Crystal  Space group  Functional  Mass per unit volume [g/cm^3]  Average distance from each atom to its closest neighbor [Å]  Unit-cell parameter a [Å]  Cell length b [Å]  Unit-cell parameter c [Å]  Average distance from P to its 2 nearest neighbors [Å]
In3AlP2Sb2  Pmm2  DFT-PBEsol  4.957  2.582  4.285  4.328  12.23  2.517